DFT results

Within r2SCAN, Y₈ZnAl₂ intermetallic (C2/m, no. 12) is found to have a C46 of 1.0 GPa.